Calculated properties

triclinic Nb2MoWS6Se2 (space group P1) (-3% biaxial strain parallel to (001)) was studied in GFN1-xTB (tight binding), where its D(E) averaged from about 0.4 eV below to about 0.4 eV above E_F equals 0.551 states/eV per atom, its strain energy equals 11.45 meV per atom and its average in-plane stress (tensile positive) equals -4.577 GPa.
cubic Sc3FeSn (space group Pm-3m) was studied in r²SCAN, where its cell volume per atom equals 21.8 Å³ per atom.
Within PET-OMAD-S (machine-learned potential), orthorhombic Ta2W3Ge (space group Cmmm) is found to have a cell volume per atom of 16.0 Å³ per atom.
Within PBE0, B1 BaO is found to have a computed energy band gap of 4.03 eV. As measured, it has a band gap of 4.0 eV (rocksalt).